Simulation summary

Q: What does r2SCAN give for MgPt2RhO6 [Cmmm]?
A: The reflectance (450 nm) is 37 %, the reflectance (550 nm) is 29 %, the reflectance (633 nm) is 29 % and the reflectance (650 nm) is 28 %.

Task: estimate the r2SCAN + spin-orbit coupling result for orthorhombic NaSb3O4Cl2 [Amm2].
Answer: r2SCAN gap with the coupling 2.22 eV

Q: What does r2SCAN give for ScIrO4 [P21/c]?
A: The largest spin moment within a sphere is 0.68 μB and the best other order less best altermagnet is -79 meV per magnetic atom.

Task: estimate the r2SCAN result for monoclinic K3ScF6 [P21/c].
Answer: electron density of states mass 0.60 m_e, effective density of conduction states at 300 K 1.2e+19 per cm³, distance to the next conduction band 0.17 eV, hole mass 27 m_e, hole density of states mass 26 m_e and effective density of valence states at 300 K 3.3e+21 per cm³

Q: What does r2SCAN+rVV10 give for monoclinic Cs2La2HfS6 [C2/m]?
A: The theoretical least direct gap with spin-orbit coupling is 2.66 eV.

Q: What does r2SCAN give for monoclinic Rb4LiF6 [Cc]?
A: The formation energy is -2.6 eV/atom.

Task: estimate the r2SCAN result for ScNi2Al4 [Pnma].
Answer: plasma frequency 4.26 eV, rms Fermi velocity 5.10 ×10⁵ m/s, resistivity times mean free path 14.2 ×10⁻¹⁶ Ω m², lowest plasma frequency 2.19 eV, highest plasma frequency 5.98 eV and resistivity times mean free path along best axis 7.32 ×10⁻¹⁶ Ω m²

Q: What does r2SCAN give for Ca5In2 [Ibam]?
A: The elastic constant (C11) is 49.2 GPa, the elastic constant (C12) is 17.8 GPa, the elastic constant (C13) is 20.3 GPa, the elastic constant (C22) is 48.4 GPa, the elastic constant (C23) is 16.2 GPa and the elastic constant (C33) is 49.5 GPa.